Calculated properties

Formula; Symmetry; System; Theory; Result
In3GaSe3S; -; free-standing 2D crystal, -1.5% in-plane biaxial strain; HSE06@PBE; ionization energy 6.50 eV
InGaN2; Cm, no. 8; -; PET-OMAD-S (machine-learned potential); volume 13.4 Å^3/atom